First-principles data

| Compound | Symmetry | Method | Remark | Ca2SiS4–Ca2SiSe4 mixing energy (Ama2 endmembers as reference) [meV atom⁻¹] |
|---|---|---|---|---|
| monoclinic Ca4Si2SeS7 | Pm | r2SCANh | doubtful: it includes the strain energy of another functional's geometry | 13.21 |